Computed values

* BBr3 + AlH3 → BHBr2 + AlH2Br (gas-phase ligand exchange): transition-state theory with Eckart tunneling on ωB97M-V//ωB97X-D3(BJ) (remark: not checked against measurements; in ωB97M-V at 300 °C it's limited by collisions, so only an upper bound; overstated, as the saddle lies below the reactants) log10 of the reaction efficiency k/k_coll at 100 °C in the high-pressure limit 0.0, log10 of the reaction efficiency k/k_coll at 200 °C in the high-pressure limit 0.0, log10 of the reaction efficiency k/k_coll at 300 °C in the high-pressure limit 0.0, log10 of the reaction efficiency k/k_coll at 400 °C in the high-pressure limit 0.0
* bare (111) face of copper, reaction Hf(NMe2)4 → C8H23HfN4* + H* (by C-H scission; Hf(NMe2)4 = tetrakis(dimethylamido)hafnium) at a full inhibitor layer of CF3COOH (bound by CF3COOH → C2O2F3* + ½ H2; 6.1 per nm²), supercell area 1.48 nm², p_gas = 10 Pa: transition-state theory on optB88-vdW//r2SCAN+rVV10 (remark: not checked against measurements; a higher saddle may lie on the way; a surface atom is drawn up, over an unknown barrier; an unconfirmed saddle; the inhibitors move aside, over an unknown barrier; with estimated vibrations) log10 γ (γ = reaction probability per collision) at 250 °C -26.7
* the gas-phase ligand exchange MoF6 + AlCl3 → MoClF5 + AlCl2F: transition-state theory with Eckart tunneling on ωB97M-V//ωB97X-D3(BJ) (ωB97X-V for some structures) (remark: not checked against measurements; overstated, as the saddle lies below the reactants) log10 of the reaction efficiency k/k_coll at 100 °C in the high-pressure limit -4.9, log10 of the reaction efficiency k/k_coll at 200 °C in the high-pressure limit -4.9, log10 of the reaction efficiency k/k_coll at 300 °C in the high-pressure limit -4.9, log10 of the reaction efficiency k/k_coll at 400 °C in the high-pressure limit -4.9
* gas-phase ligand exchange Pt(MeCp)(CH3)3 + SiH2Cl2 → Pt(MeCp)(CH3)2Cl + SiH2ClCH3: transition-state theory with Eckart tunneling on ωB97M-V//ωB97X-D3(BJ) (remark: not checked against measurements; part of the path wasn't followed, so the barrier may be higher) log10 of the reaction efficiency k/k_coll at 100 °C in the high-pressure limit -28.8, log10 of the reaction efficiency k/k_coll at 200 °C in the high-pressure limit -24.0, log10 of the reaction efficiency k/k_coll at 300 °C in the high-pressure limit -21.0, log10 of the reaction efficiency k/k_coll at 400 °C in the high-pressure limit -18.8
* O-covered TiN(111) (1 ML O in the sites the next N layer would occupy), 1/3 of the O carrying H, reaction O-H* + Hf(NMe2)4 → O-Hf(NMe2)3* + HNMe2 (with further changes of bonds; Hf(NMe2)4 = tetrakis(dimethylamido)hafnium), supercell area 0.93 nm², p_gas = 10 Pa: transition-state theory on optB88-vdW//r2SCAN+rVV10 (remark: r2SCAN+rVV10 missed its lab check on sticking probabilities; a lower, reacted state exists; an upper limit; no saddle was found) log10 γ (γ = reaction probability per collision) at 250 °C 0.0
* the gas-phase protolysis Rh(C2H4)2Cp + HI → Rh(C2H4)2I + CpH: transition-state theory with Eckart tunneling on ωB97M-V//ωB97X-D3(BJ) (remark: this method missed its lab check on rates) log10 of the reaction efficiency k/k_coll at 100 °C in the high-pressure limit -14.8, log10 of the reaction efficiency k/k_coll at 200 °C in the high-pressure limit -12.6, log10 of the reaction efficiency k/k_coll at 300 °C in the high-pressure limit -11.2, log10 of the reaction efficiency k/k_coll at 400 °C in the high-pressure limit -10.2
* the gas-phase oxidative addition Co(CO)3 + H2 → CoH2(CO)3: transition-state theory with Eckart tunneling on ωB97M-V//ωB97X-D3(BJ) (remark: this method missed its lab check on rates; a lower saddle may exist; may be far slower at low pressure) log10 of the reaction efficiency k/k_coll at 100 °C in the high-pressure limit -7.5, log10 of the reaction efficiency k/k_coll at 200 °C in the high-pressure limit -6.6, log10 of the reaction efficiency k/k_coll at 300 °C in the high-pressure limit -5.9, log10 of the reaction efficiency k/k_coll at 400 °C in the high-pressure limit -5.5
* bare (0001) face of ruthenium, reaction Ru(PhEt)(Et-chd) → Ru(PhEt)* + Et-chd* (Ru(PhEt)(Et-chd) = (1-ethyl-1,4-cyclohexadiene)(ethylbenzene)ruthenium) at a full inhibitor layer of trimethoxy(propyl)silane (bound by Si(nPr)(OMe)3 → SiC6H15O3* + ½ H2; 1.9 per nm²), less one molecule per cell,, supercell area 1.57 nm², p_gas = 10 Pa: transition-state theory on rev-vdW-DF2//r2SCAN+rVV10 (remark: not checked against measurements; an upper limit; with estimated vibrations) log10 γ (γ = reaction probability per collision) at 250 °C 0.0